| Crystal | Symmetry | Method | Result |
|---|---|---|---|
| AlNi4Mg3La16 | R3m | r2SCAN | Al quadrupolar coupling constant C_Q (absolute value) 1.28 MHz; highest Al NQR frequency 0.385 MHz |
| Sn8Pd2Sb | P1 | r2SCAN | formation enthalpy -0.06 eV atom⁻¹ |
| MgYB14 | Imma | r2SCAN | optical reflectivity R at 450 nm 30 %; optical reflectivity R at 550 nm 24 %; optical reflectivity R at 633 nm 22 %; optical reflectivity R at 650 nm 23 % |
| NiCu2Se2 | Ibam | r2SCAN | NN Ni–Se separation 2.41 angstrom; NN Cu–Se separation 2.44 angstrom |
| Mn2(BO3)F | Pnma | r2SCAN+U | ΔE to next VB (same spin) 0.00 eV |
| Ni3CaBaGe2 | Pmma | r2SCAN | 44 component of the elastic stiffness tensor in Voigt notation 33.0 GPa; 55 component of the elastic stiffness tensor in Voigt notation 61.6 GPa; 66 component of the elastic stiffness tensor in Voigt notation 42.2 GPa |
| Eu2Te4O11 | C2/c | r2SCAN | hole effective mass m_h* at 7° from the (001) normal 2.0 mₑ; hole effective mass at 7° from the a axis 6.0 mₑ; b-axis hole mass m_h,b 7.7 mₑ |
| AlCdSbS | R3m | r2SCAN+rVV10 | 11 component of the elastic stiffness tensor in Voigt notation 96.1 GPa; 12 component of the elastic stiffness tensor in Voigt notation 39.1 GPa; 13 component of the elastic stiffness tensor in Voigt notation 35.1 GPa; 33 component of the elastic stiffness tensor in Voigt notation 106 GPa; 44 component of the elastic stiffness tensor in Voigt notation 20.0 GPa; 14 component of the elastic stiffness tensor in Voigt notation -8.3 GPa |
| Sr3Pd4Bi4 | Immm | r2SCAN+rVV10 | NN Pd–Bi separation 2.65 angstrom; NN Sr–Pd separation 3.46 angstrom |
| Cu6CeO8I | Fm-3m | HSE06 | calculated single-spin-channel band gap 2.67 eV |
| CuYSrSeS2 | Cmcm | r2SCAN | electron effective mass m_n* (density of states) 0.85 mₑ; effective density of states in the conduction band at 300 K 2e+19 cm^-3; energy separation to the next conduction band 0.39 eV; hole effective mass 1.0 mₑ; hole DOS effective mass 1.4 mₑ; valence band effective density of states N_v at 300 K 4.2e+19 cm^-3 |
| VTiCa2O6 | C2/m | r2SCAN+U | Ti 3d orbital occupancy per atom 1.9; occupied Ti 3d band centre relative to the VBM -4.51 eV; V 3d orbital occupancy per atom 2.9; occupied V 3d band centre relative to the VBM -3.79 eV; O 2p orbital occupancy per atom 5.1; occupied O 2p band centre relative to the VBM -3.55 eV |